First-principles data

Calculations on the initial uptake of MoF6 with no inhibitor on TiN(111), with a full layer of O in the places of the next N, and H on one O in three versus amorphous Si3N4 with 4.3 NH2 and 4.3 NH per nm² (precursor at 10 Pa) with transition-state theory on optB88-vdW//r2SCAN+rVV10 (no better than guessing on published processes) (remark: r2SCAN+rVV10 missed its lab check on sticking probabilities; first steps on ideal surfaces, not a film's selectivity; one patch of a glass that a learned potential made; the limits are for a further step that takes 1 s or no time; the slab has a lower form; this approach missed its lab check on selectivity) yield a lower bound of log10 of the oxidized-TiN-to-Si₃N₄ uptake-rate ratio at 550 °C of 0.5 and an upper limit of the base-10 logarithm of the uptake rate on oxidised TiN relative to Si₃N₄ at 550 °C of 1.5.